* ZnTe (zinc telluride), substitutional F on the Te site, 1E20 defects/cm3 of charge +1, F relaxes away from the ideal site, phonon scattering by carriers not included: PBEsol (partly with r2SCAN force constants) + T-matrix and Boltzmann transport (remark: the same calculation in r2SCAN missed its lab check on dopants that give free carriers; the defect's scattering is probably a little low) relative lowering of the 300 K lattice thermal conductivity 69 %, Δ(1/κ) at 300 K 100 m K/kW
* beta-trisilicon tetranitride, interstitial Pt, isotropic average, with 1e20 neutral defects per cm³: PBEsol (partly with r2SCAN force constants) + T-matrix and Boltzmann transport (remark: the same calculation in r2SCAN missed its lab check; may not be converged in the phonon mesh; the change in the bonds probably reaches beyond the atoms calculated; this method makes the pure crystal's conductivity far too high; a defect's relative effect may be much too large) relative lowering of the 300 K lattice thermal conductivity 50 %